First-principles data

Crystal  Space group  System  Method  Result
C3Si5  Cm, no. 8  (001) plane strained biaxially by -0.8%  GFN1-xTB (tight binding)  total energy per atom referenced to zero strain 1.602 meV/atom; direction-averaged in-plane stress σ_ip (positive for tension) -2.222 GPa
GeO8SiSn2  Cmmm, no. 65  +2.4% strain applied along the [001] axis  HSE06@PBE  computed energy band gap 3.12 eV